compound	symmetry	system	functional	remark	result
cobalt phosphoselenide	P2$_1$/c	(100)-plane biaxial strain: +2.4%	hybrid DFT (HSE06)	doubtful: two programs disagree under PBEsol	strain energy 17.75 meV per atom
anatase titanium dioxide	-	[001]–[110] shear strain: +0.75%	DFT (PBEsol)	-	strain energy 0.093 meV per atom; τ 0.341 GPa
ordered Sn$_{0.5}$Ge$_{0.5}$	C2/m	(010)-plane biaxial strain: -2.4%	GFN1-xTB (tight binding)	-	strain energy 25.67 meV per atom; mean in-plane normal stress in the tension-positive convention -9.257 GPa
ordered Zr$_{0.75}$Ti$_{0.25}$O$_2$	P-43m	(001)-plane biaxial strain: +2.4%	DFT (PBEsol)	-	strain energy 15.22 meV per atom; mean in-plane normal stress in the tension-positive convention 9.400 GPa
zinc-blende aluminum arsenide	F-43m	(001)-plane biaxial strain: -3%	AM05	-	strain energy 15.03 meV per atom; mean in-plane normal stress in the tension-positive convention -3.581 GPa
Ru$_3$Ti$_5$	P4/mmm	(100) biaxial strain, ε$_∥$ = +2.4%, ε$_⊥$ = 0	PET-OMat-S (machine-learned potential)	-	strain energy 20.54 meV per atom; mean in-plane normal stress in the tension-positive convention 8.610 GPa
CuAuO	P2$_1$/m	(100) biaxial strain, ε$_∥$ = +1%, ε$_⊥$ = 0	DFT (r2SCAN)	doubtful: two programs disagree under PBEsol	strain energy 1.848 meV per atom
thortveitite-type indium disilicate	-	(010)-plane biaxial strain: -1.5%	DFT (r2SCAN)	-	strain energy 4.889 meV per atom; mean in-plane normal stress in the tension-positive convention -4.021 GPa
Sc$_2$MgGeN$_4$	I-42m	-0.5% [100] uniaxial strain	MACE-MPA-0 (machine-learned potential)	-	strain energy 0.078 meV per atom; uniaxial normal stress (compression negative) -0.391 GPa
C6H8N2O2	P21/c	-2% biaxial strain in the (010) plane	PET-OMAD-S+D3(BJ) (machine-learned potential)	-	strain energy 0.784 meV per atom; mean in-plane normal stress in the tension-positive convention -0.746 GPa
Ga6AlN3As4	Imm2	+2.25% shear strain between [010] and [001]	MACE-MPA-0 (machine-learned potential)	-	strain energy 1.143 meV per atom; τ 0.908 GPa
Mo$_2$Y$_2$O$_7$	Fd-3m	(001)-plane biaxial strain: +2%	DFT (r2SCAN)	doubtful	strain energy 10.24 meV per atom
BiYO$_2$Se	Cmcm	(100)-plane biaxial strain: -1.2%	PET-OMAD-S (machine-learned potential)	-	strain energy 2.862 meV per atom; mean in-plane normal stress in the tension-positive convention -2.183 GPa
Pt4SiGe3	Pm	+2% biaxial strain in the (100) plane, other dimensions held	MACE-MPA-0 (machine-learned potential)	-	strain energy 11.60 meV per atom; mean in-plane normal stress in the tension-positive convention 5.286 GPa
HfTi5Sn4	P4/m	+1.5% biaxial strain in the (001) plane	MACE-MPA-0 (machine-learned potential)	-	strain energy 3.475 meV per atom; mean in-plane normal stress in the tension-positive convention 1.806 GPa
Au$_5$Mo	P-62m	(0001) biaxial strain, ε$_∥$ = +2%, ε$_⊥$ = 0	MACE-MPA-0 (machine-learned potential)	-	strain energy 12.49 meV per atom; mean in-plane normal stress in the tension-positive convention 5.207 GPa
ZnN$_6$	C2	(001)-plane biaxial strain: -2%	PET-MAD-S 1.6+D3(BJ) (machine-learned potential)	-	strain energy 1.810 meV per atom; mean in-plane normal stress in the tension-positive convention -1.019 GPa
ordered Si$_{1.5}$Ge$_{0.5}$C	Cm	(001)-plane biaxial strain: +0.75%	SevenNet-l3i5 (machine-learned potential)	-	strain energy 0.739 meV per atom; mean in-plane normal stress in the tension-positive convention 1.117 GPa
V$_2$NiCoSb$_4$	P-3m1	(0001)-plane biaxial strain: +1.5%	DFT (r2SCAN)	-	strain energy 3.690 meV per atom; mean in-plane normal stress in the tension-positive convention 2.167 GPa
platinum(II) sulfide	P4$_2$/m	(100)-plane biaxial strain: +1%	DFT (r2SCAN)	-	strain energy 2.420 meV per atom; mean in-plane normal stress in the tension-positive convention 2.267 GPa
Zn$_5$MgO$_6$	C222	(010)-plane biaxial strain: +0.8%	rigid-ion Morse (force field)	-	strain energy 0.358 meV per atom; mean in-plane normal stress in the tension-positive convention 0.578 GPa
LuLiS$_2$	R-3m	(0001)-plane biaxial strain: -3%	PET-OMat-S (machine-learned potential)	-	strain energy 16.75 meV per atom; mean in-plane normal stress in the tension-positive convention -4.754 GPa
Sn$_4$Ni$_3$	C2/m	[001]–[010] shear strain: +3%	PET-OMAD-S (machine-learned potential)	-	strain energy 2.628 meV per atom; τ 1.592 GPa
AlIn$_6$Sb$_7$	R3m	-0.75% [1-100] uniaxial strain	DFT (r2SCAN)	-	strain energy 0.393 meV per atom; uniaxial normal stress (compression negative) -0.478 GPa